First-principles data

[r2SCAN+rVV10 on rev-vdW-DF2 geometries] bare rutile TiO2(110), ordered monolayer of the phosphonic acid C12H11O3P (R-PO(OH)2 → RPO3H* + H*, R = biphenyl-4-yl, H* on a surface anion) (remark: not checked against measurements; sensitive to the slab's thickness; a small difference, which magnifies errors; at one density or more, not every molecule is bonded to the surface; at one density or more, protons moved, so the layer isn't quite the equation's product): ΔE_rxn per additional molecule for a coverage change from 3.49 to 5.23 nm⁻² (exothermic if negative) = -1.3 eV
[r2SCAN+rVV10] hydroxylated m-HfO2(-111) slab carrying 2.3 terminal OH and 2.3 bridging OH groups per square nanometre, reaction O-H* + InCp → O-In* + CpH (first ligand exchange), lateral cell size 1.31 nm²: highest occupied level of the slab relative to the vacuum level before the reaction = -7.02 eV, pre-reaction slab LUMO (vs. vacuum) = -2.18 eV